Computed values

Q: What does r2SCAN give for Sc₃ZrO (P4/mmm, #123)?
A: The color coordinate L* is 74, the a* is 5, the CIE b* is 1 and the metric chroma C*_ab is 5.